Formula & Space group & System & Functional & Remark & Result \\
\hline
SiH(0001) surface & P$\bar{3}$m1 & terminated by H over Si, from the bulk band edges & hybrid DFT (HSE06) & - & electron affinity (EA) 2.84 eV \\
Ni-Pt-Zn compound Ni$_{2}$Pt$_{3}$Zn & P4/mmm & (1 0 0) facet, terminated by a half layer of Ni$_{2}$Zn over 3 Pt & DFT (r2SCAN) & - & γ$_{surf}$ 2.04 J/m^2 \\
Sm$_{2}$Ti$_{2}$O$_{5}$S$_{2}$ & I4/mmm & Sm vacancy, in the growth that favours it most & r2SCAN with HSE06 band edges & further charges may be stable & defect formation energy E^f for a mid-gap Fermi level 2.60 eV \\
copper scandium gallium oxide Cu$_{2}$ScGaO$_{4}$ & P$\bar{3}$m1 & Cu antisite on the Sc site & hybrid DFT (HSE06) & further charges may be stable & transition level ε(0/-) measured from the VBM 0.33 eV; transition level ε(0/-) measured down from the CBM 2.19 eV \\
Ba-Ca-Bi compound Ba$_{2}$CaBi$_{2}$ & Cmc2$_{1}$ & K substitutional on Ba, site 4a at 0 0.04 0, in the growth that favours it most & r2SCAN+rVV10 with HSE06 band edges & - & defect formation energy at the valence band maximum (q = 0) 1.33 eV; defect formation energy at the valence band maximum (q = -1) 1.37 eV \\
chromium tantalum fluoride CrTaF$_{6}$ & I4/mmm & (0 0 1) facet, terminated by F over CrTaF$_{4}$ & DFT (r2SCAN) & - & unoccupied surface-state position below the conduction band edge 0.12 eV; directionally averaged tensile surface stress 0.3 N/m \\
AgInTeS & Cc & (110) surface, ending in Te over In, from the bulk band edges & hybrid DFT (HSE06) & - & electron affinity (EA) 4.54 eV \\
molybdenum nitride MoN$_{2}$ & P6$_{3}$/mmc & (10$\bar{1}$2) facet, terminated by MoN$_{2}$ over MoN$_{2}$, from the bulk band edges & hybrid DFT (HSE06) & - & ionization potential 5.22 eV \\